compound	space group	method	remark	effective mass of electrons [m0]
Au1 Cu1 I4 Rb1 Tl1	C2	r2SCAN	-	1.67
Cd3Zn2SeSTe3	Cm	PBEsol	-	0.07
As1 Ba1 Bi1 Ca1 O6	R3	SOGGA11	-	0.44
Ge2 Hf1 N8 Si3	R-3m	r2SCAN	-	0.28
Ba1 H8 Pd1 Pt1 Sr1	Cm	r2SCAN	-	0.35
Ga2 Na2 O1 Se3	C2	PBEsol	-	0.22
Ba2AgAs	Fm-3m	r2SCAN	-	0.15
Ga1 Nb1 O4	F-43m	MS-B86bl	-	3.34
Ba2SeF2	I4/mmm	HLE17	-	1.07
Hg1 S3 Se1 Zn3	Amm2	PBEsol	-	0.10
Ag1 I6 La1 Li2	P-3m1	vdW-DF3-opt1	-	0.69
InSbGeSe4	R3m	vdW-DF2	doubtful	0.26